DFT results

| Formula | System | Method | Result |
|---|---|---|---|
| Cl-covered Si(001)-2×1 | reaction GeCl2(g) + Cl* → GeCl3* (insertion in a surface bond) at a surface Ge atom next to Si, 2.36 nm² cell | r2SCAN+rVV10 | length of the new Ge-Ge bond in the product 2.45 Å; final length of the Ge-Cl bond formed in the reaction 2.16 Å |
| otherwise Cl-passivated Ge(001)-2×1 surface | reaction Ge2H6(g) → GeH3* + GeH3* (dissociative adsorption) at the two atoms of one dimer (bare Ge and bare Ge), periodic surface cell, 2.56 nm² | r2SCAN+rVV10 | d_Ge–Ge in the final state (FS), shorter of two bonds formed 2.44 Å; product Ge-Ge bond distance (longer of the two bonds formed) 2.44 Å |